Computed values

Formula, Case, Theory, Remark, Quadrupole coupling C_Q of ¹¹⁵In [MHz], Field-gradient asymmetry η
reduced-density amorphous InGaZnO4 (ρ = 5.53 g cm⁻³), "In atom (bonded to 4 O at 2.04 to 2.13 Å), undefected host, quenched structure no. 3", r2SCAN meta-GGA, "such values missed their lab check, which had only other elements; a learned potential made the glass", -200, 0.67